First-principles data

| crystal | symmetry | case | functional | remark | surface energy per unit area [J/m²] |
|---|---|---|---|---|---|
| intermetallic LiBi | P4/mmm | (110) surface, 11.8-Å-thick slab | vdW-DF-C09 | doubtful | 0.6 |
| intermetallic Ti2Nb | I4/mmm | (001) surface, 17.5-Å-thick slab | r2SCAN+SOC | - | 1.7 |
| intermetallic NbRuAu | Cmcm | (100) surface, 4.6-Å-thick slab | vdW-DF | doubtful: it includes the strain energy of another functional's geometry | 2.0 |
| intermetallic IrCu | C2/m | (100) surface, 10.7-Å-thick slab | PET-OMat-S (machine-learned potential) | - | 1.7 |
| PtCu6 | R-3 | (10-11) surface, 12.9 Å film | DFT (r2SCAN) | - | 1.8 |
| intermetallic CoPt5 | P-62m | (10-10) surface, 12.3-Å-thick slab | hybrid DFT (HSE06) | doubtful: it includes the strain energy of another functional's geometry | 1.6 |
| YMnC2 (yttrium manganese carbide) | P6_3/mmc | (11-20) surface, 8.4-Å-thick slab | HISS | doubtful: it includes the strain energy of another functional's geometry | 2.2 |
| intermetallic CaCo2Sn2 | I4/mmm | (100) surface, 8.3-Å-thick slab | DFT (r2SCAN) | - | 0.7 |
| Ga5PAs3Sb | R3m | (11-20) surface, 6.1 Å film | DFT (r2SCAN) | - | 0.7 |
| Cs2BaCd2Te4 (cesium barium cadmium telluride) | C2/m | (010) surface, 4.7-Å-thick slab | DFT (r2SCAN) | - | 0.3 |
| Rb2CdSnCl6 (rubidium cadmium tin chloride) | R-3 | (10-10) surface, 6.6-Å-thick slab | DFT (PBEsol) | - | 0.2 |
| Au3Ag | P63/mmc | (0001) surface, 4.8 Å film | EAM (force field) | - | 0.9 |
| intermetallic AuAg5Zn6 | Cmmm | (010) surface, 19.7-Å-thick slab | DFT (PBEsol) | - | 1.1 |
| Fe3Ge | Pm-3m | (311) surface, 5.4 Å film | DFT (r2SCAN) | - | 2.1 |
| InGa4As4Sb | Imm2 | (010) surface, 8.3-Å-thick slab | r2SCAN+D3(BJ) | - | 0.8 |
| intermetallic Ni4Al | I4/m | (001) surface, 3.5-Å-thick slab | PET-OMat-S (machine-learned potential) | - | 2.2 |
| intermetallic MgPt2In | I4/mmm | (100) surface, 8.3-Å-thick slab | DFT (r2SCAN) | - | 1.3 |
| intermetallic ZrCu2Sn | P6_3/mmc | (10-10) surface, 11.1-Å-thick slab | DFT (r2SCAN) | - | 1.9 |
| intermetallic ScNiAl | P-62m | (10-10) surface, 17.7-Å-thick slab | hybrid DFT (HSE06) | doubtful: it includes the strain energy of another functional's geometry | 1.9 |
| intermetallic Pd8InGa2 | Immm | (001) surface, 18.2-Å-thick slab | rev-vdW-DF2 | doubtful: it includes the strain energy of another functional's geometry | 1.7 |
| CsO3Cl | R3m | (11-20) surface, 12.7-Å-thick slab | DFT (r2SCAN) | - | 0.2 |
| intermetallic ZrBi | P4/nmm | (101) surface, 13.4-Å-thick slab | rMS-RPBEl | doubtful: it includes the strain energy of another functional's geometry | 1.0 |
| intermetallic RuPtAl4 | R-3m | (11-20) surface, 6.2-Å-thick slab | AM05 | doubtful: it includes the strain energy of another functional's geometry | 1.6 |
| NaO (sodium oxide) | Immm | (100) surface, 12.5-Å-thick slab | MACE-MPA-0 (machine-learned potential) | - | 0.5 |
| CsVS3 (cesium vanadium sulfide) | P-1 | (100) surface, 10.3-Å-thick slab | PET-OMat-S (machine-learned potential) | - | 0.1 |
| Ba2YO3F | P4/nmm | (100) surface, 4.3-Å-thick slab | hybrid DFT (HSE06) | - | 0.6 |
| hexagonal BaBr2 | P-62m | (10-10) surface, 14.6-Å-thick slab | DFT (r2SCAN) | - | 0.2 |
| tetragonal U3Si | - | (101) surface, 4.8-Å-thick slab | hybrid DFT (HSE06) | doubtful: it includes the strain energy of another functional's geometry | 1.7 |
| intermetallic Ag2Al | P4/nmm | (100) surface, 4.3-Å-thick slab | MS-PBEl | doubtful: it includes the strain energy of another functional's geometry | 1.0 |
| ZnMoN2 (zinc molybdenum nitride) | P6_3/mmc | (11-20) surface, 7.2-Å-thick slab | r2SCAN+rVV10 | - | 3.1 |
| Cd5S2Se3 | Imm2 | (100) surface, 4.2-Å-thick slab | BEEF-vdW | doubtful: it includes the strain energy of another functional's geometry | 0.3 |
| intermetallic Nb7Mo | I4/mmm | (100) surface, 11.5-Å-thick slab | optB88-vdW | doubtful: it includes the strain energy of another functional's geometry | 2.4 |